Simulation summary

a-InGaZnO₄ at a low density of 5.24 g/cm³, mean spectrum of 8 random O atoms, defect-free, quenched sample 1, 1 eV broadening, energy scale calibrated to ZnO's measured peak by r²SCAN with a full core hole (remark: not checked against measurements; a learned potential made the glass) -> peak cross-section of the O K-edge absorption (the only peak) 0.94 Mb
Mn substituting for Si at the coincidence interface of C54 TiSi2(001) with Si-terminated 3C-SiC(111), substituting for Si 3.2 Å from the interface plane, one solute atom per 0.59 nm², matched at 3:7 surface cells, rotated by 10.7°, SiC strained by 1.6% and 1%, with a the shortest axis and c the longest by DFT (r2SCAN) (remark: not checked against measurements; an idealized interface, with no sites tried inside the SiC) -> segregation energy from a substitutional site in bulk TiSi2 (negative if bound) -1.17 eV
a-InGaZnO (In:Ga:Zn = 2:1:2), Zn atom (neighbours O at 1.86, 1.90 and 1.97 Å; nearest metal Ga at 2.83 Å; 2.01 Å from the defect) at an O vacancy (charge +1; the missing O was bonded to 1 In, 1 Ga and 1 Zn; nearest metals Ga at 1.7 Å, Zn at 2.0 Å, In at 2.1 Å, In at 3.3 Å and Zn at 3.4 Å) by HSE06 on r²SCAN geometries (remark: not checked against measurements; a learned potential made the glass; the structure isn't a minimum in HSE06; the isotropic part lacks core polarization; this form is never the stable one in HSE06) -> isotropic ⁶⁷Zn hyperfine coupling 20.0 MHz, principal ⁶⁷Zn hyperfine value (smallest in size) 10.4 MHz, principal ⁶⁷Zn hyperfine value (middle in size) 16.1 MHz, principal ⁶⁷Zn hyperfine value (largest in size) 33.6 MHz
gaseous ZnCpCl, name: chloro(cyclopentadienyl)zinc by ωB97M-V//ωB97X-D3(BJ) (remark: not checked against measurements) -> vertical ionization energy 9.12 eV, adiabatic ionization energy (the cation is rearranged) 8.55 eV, adiabatic electron affinity (the anion is rearranged) 0.60 eV, anion vertical detachment energy (the anion is rearranged) 2.34 eV